DFT results

Calculations on a (010)-oriented La11LuGa20O48 surface (F222) with r2SCAN meta-GGA yield a surface energy σ of 1.36 J/m².